{"compound": "In6AlGaP2Sb6", "space_group": "Imm2, orthorhombic", "method": "PET-MAD-S 1.6+D3(BJ) (machine-learned potential)", "energy of formation [eV/atom]": -0.22}
{"compound": "ordered Si0.5Ge0.5O2", "space_group": "C222_1, orthorhombic", "method": "DFT (PBEsol)", "energy of formation [eV/atom]": -2.28}
{"compound": "ordered Hf0.2Ti0.8N", "space_group": "Immm, orthorhombic", "method": "PET-MAD-S 1.6 (machine-learned potential)", "energy of formation [eV/atom]": -1.97}
{"compound": "ScNbSi2", "space_group": "Pmc2_1, orthorhombic", "method": "DFT (PBE)", "energy of formation [eV/atom]": -0.73}
{"compound": "Al2Ga2PAs2Sb", "space_group": "Cm, monoclinic", "method": "DFT (PBE)", "remark": "doubtful: it includes the strain energy of another functional's geometry", "energy of formation [eV/atom]": -0.33}
{"compound": "Sc5MnAl2C2", "space_group": "I4/mmm, tetragonal", "method": "DFT (PBEsol)", "energy of formation [eV/atom]": -0.49}
{"compound": "BaTaS3", "space_group": "P63/mmc", "method": "SevenNet-l3i5 (machine-learned potential)", "energy of formation [eV/atom]": -1.50}
{"compound": "Pb3Cd3Se2STe3", "space_group": "Cm, monoclinic", "method": "DFT (PBEsol)", "remark": "doubtful: it includes the strain energy of another functional's geometry", "energy of formation [eV/atom]": -0.37}
{"compound": "SnCuO2", "space_group": "P4mm, tetragonal", "method": "SevenNet-l3i5 (machine-learned potential)", "remark": "doubtful: it includes the strain energy of another functional's geometry", "energy of formation [eV/atom]": -0.85}
{"compound": "HfTi2C3", "space_group": "Immm, orthorhombic", "method": "SevenNet-0 (machine-learned potential)", "energy of formation [eV/atom]": -0.90}
{"compound": "cuprostibite (Cu2Sb)", "method": "DFT (PBE)", "energy of formation [eV/atom]": 0.01, "observed": "formation enthalpy = -11.7 kJ/mol (298 K)"}
{"compound": "Al5GaN4AsP", "space_group": "P3", "method": "PBE+D3", "energy of formation [eV/atom]": -0.80}
{"compound": "HfN", "space_group": "P6_3/mmc, hexagonal", "method": "DFT (PBEsol)", "energy of formation [eV/atom]": -1.95, "observed": "HfN (NaCl type, Fm-3m): formation enthalpy = -369.4 kJ/mol, or -1.914 eV/atom"}
{"compound": "BAlN2", "space_group": "Pmn21", "method": "r²SCAN+rVV10", "remark": "doubtful: it includes the strain energy of another functional's geometry", "energy of formation [eV/atom]": -1.27}
{"compound": "Tl2SnF6", "space_group": "P-3m1", "method": "PET-MAD-S 1.6 (machine-learned potential)", "energy of formation [eV/atom]": -2.49}
{"compound": "Sr2Cu3O5", "space_group": "Immm, orthorhombic", "method": "MACE-MPA-0 (machine-learned potential)", "energy of formation [eV/atom]": -1.58}
{"compound": "HfSeTe", "space_group": "P3m1", "method": "PET-OMat-S (machine-learned potential)", "remark": "doubtful: it includes the strain energy of another functional's geometry", "energy of formation [eV/atom]": -1.06}
{"compound": "Ta2WRu", "space_group": "P4/mmm", "method": "MACE-MPA-0 (machine-learned potential)", "energy of formation [eV/atom]": -0.29}
{"compound": "TlSe", "space_group": "P6_3/mmc, hexagonal", "method": "MACE-MPA-0 (machine-learned potential)", "energy of formation [eV/atom]": -0.20, "observed": "TlSe (tetragonal, I4/mcm): formation enthalpy = -61.1 kJ/mol (298 K)"}
{"compound": "Hg6Si2O7", "space_group": "C2/m", "system": "sheet, 1 layer", "method": "MACE-MPA-0 (machine-learned potential)", "remark": "doubtful: it includes the strain energy of another functional's geometry", "energy of formation [eV/atom]": -1.17}
{"compound": "NbP", "space_group": "I4_1md, tetragonal", "method": "SCAN", "remark": "doubtful: it includes the strain energy of another functional's geometry", "energy of formation [eV/atom]": -1.08}
{"compound": "Na2CuTiS4", "space_group": "P-6m2, hexagonal", "method": "r2SCAN meta-GGA", "energy of formation [eV/atom]": -0.91}
{"compound": "Sn3ZnO4", "space_group": "Cmmm", "method": "r²SCAN+rVV10", "remark": "doubtful: it includes the strain energy of another functional's geometry", "energy of formation [eV/atom]": -1.00}
{"compound": "Al8As3PSb4", "space_group": "R3m, rhombohedral", "method": "PBE+D3(BJ)", "remark": "doubtful: it includes the strain energy of another functional's geometry", "energy of formation [eV/atom]": -0.23}
{"compound": "IrIn2", "space_group": "Fddd, orthorhombic", "method": "DFT-LDA", "remark": "doubtful: it includes the strain energy of another functional's geometry", "energy of formation [eV/atom]": -0.17}
{"compound": "Ti4PdPt3Si4", "space_group": "P-43m", "method": "r2SCAN meta-GGA", "energy of formation [eV/atom]": -0.97}
{"compound": "1T-Nb2CS2", "space_group": "P-3m1", "method": "MACE-MPA-0 (machine-learned potential)", "remark": "doubtful: it includes the strain energy of another functional's geometry", "energy of formation [eV/atom]": -0.87}
{"compound": "CsCl-type LuAu", "method": "DFT (PBE)", "energy of formation [eV/atom]": -0.86}
{"compound": "LaAg2", "space_group": "Imma, orthorhombic", "method": "DFT (PBE)", "remark": "doubtful: it includes the strain energy of another functional's geometry", "energy of formation [eV/atom]": -0.29}
{"compound": "MnGeCl6", "space_group": "R3", "system": "sheet, 1 layer", "method": "PET-OMat-S (machine-learned potential)", "remark": "doubtful: it includes the strain energy of another functional's geometry", "energy of formation [eV/atom]": -1.09}
{"compound": "MnFeGe4", "space_group": "I422", "method": "DFT (PBEsol)", "energy of formation [eV/atom]": -0.15}
{"compound": "In2Ga4As5Sb", "space_group": "Cm, monoclinic", "method": "DFT (PBEsol)", "energy of formation [eV/atom]": -0.20}